First-principles data

When orthorhombic Ba3Ru2SnO9 (Cmmm, #65) is calculated with PBE (remark: doubtful), the maximum site-projected spin moment is 1.133 Bohr magnetons.